Formula; Space group; Case; Method; Remark; Result
Pt4PdCu4; I4/mmm, No. 139; (100) face, 8.0 Å film; DFT-r2SCAN; -; electronic density of states near the Fermi level (within about 0.2 eV) 0.815 states/eV per atom
Cu3Ni3Sn2; Pm, No. 6; -; DFT-PBEsol; -; E_f -0.1 eV atom⁻¹
RhPdAs; P-62m, No. 189; (10-10) face, 5.6 Å film; DFT-HSE06; -; electronic density of states near the Fermi level (within about 0.2 eV) 0.228 states/eV per atom
Ni2AuZn; Pmmn; (100) surface, 6.4 Å film; GAM; doubtful: it includes the strain energy of another functional's geometry; surface energy γ 1.2 J/m^2
MgScPd4Ga2; R-3m; neutral Sc vacancy, 32-atom cell; DFT-PBEsol; -; electronic density of states near the Fermi level (within about 0.4 eV) 0.473 states/eV per atom
Rh6Al2B; Fm-3m; (111) surface, 9.0 Å film; r2SCAN+SOC; -; computed VBM–CBM gap 0.0 eV
YScTa2O8; P2, No. 3; -; G0W0+BSE; -; "binding energy of the first direct exciton 0.835 eV; first bright exciton energy EX 5.435 eV; strong optical absorption onset E_onset at 10 μm⁻¹ 5.497 eV; reflectance R at λ = 589 nm 14.03 %; refractive index at 589 nm 2.198"
WReSeS3; -; two-dimensional crystal; DFT-PBEsol; -; E_f -0.6 eV atom⁻¹
Cs2HgClBr3; Immm, No. 71; (100) face, 8.2 Å film; DFT-r2SCAN; -; conduction band minimum below the vacuum level 3.8 eV
Ba4TiSn3S12; I4mm; -; DFT-r2SCAN; -; cell volume per atom 27 Å³/atom
Sc4SbTeSe2; P2/m; -; PET-MAD-S 1.6 (machine-learned potential); -; bulk modulus B0 69 GPa
Pt3Ag7; Pmm2, No. 25; (110) face, 9.2 Å film; DFT-PBEsol; -; electron work function 5.0 eV